Computed values

formula	symmetry	case	functional	specific surface energy [J/m²]
Hf$_2$ZrN	Cmmm	(100) surface	r²SCAN	1.89
TiFeOs2Al2	Cmmm	(111) surface	r²SCAN	2.43